Computed values

We ran rVV10 on a (11-20) slab of Rb2O in #166 (8.3-Å-thick slab) and found that its CBM depth below vacuum is 1.95 eV.
We ran HSE12 on a (110) film of Y2NiZn (about 10 Å thick, with Cu for the outermost Y) and found that its calculated energy band gap is 0.00 eV.
We ran r²SCAN+rVV10 on a Pt-for-Ni substitution (Pt_Ni) in Ti2Ni2Zn3 in #166 (substitution level 1/8) and found that its density of electronic states g(E) within roughly 0.4 eV on either side of the Fermi level is 0.449 states/eV per atom.
We ran PET-OMat-S (machine-learned potential) on a neutral Si antisite on the Mn site (Si_Mn) (next to 8 Mn and 4 Si) in Mn6GeSi in #123 (32-atom host supercell, chemical potentials taken from the elemental phases) and found that its formation energy is -0.26 eV.
We ran r²SCAN+SOC on a (110) slab of ScHfIr2 in #123 (4.4-Å-thick slab) (remark: doubtful) and found that its density of electronic states g(E) within roughly 0.2 eV on either side of the Fermi level is 0.657 states/eV per atom.
When Ca2Pd3Pt3Al4 in #65 is calculated with HSE06 hybrid DFT (remark: doubtful), the density of electronic states g(E) within roughly 0.4 eV on either side of the Fermi level is 0.204 states/eV per atom.
When Cs3RbRhO4 in Cm is calculated with r2SCAN meta-GGA, the V/N is 23.8 A^3/atom.
We ran r²SCAN+rVV10 on a (100) slab of Sc2V3O8 in #12 (5.0-Å-thick slab) (remark: doubtful: the gap is so narrow that the bands may be crossed or inverted) and found that its calculated energy band gap is 0.07 eV.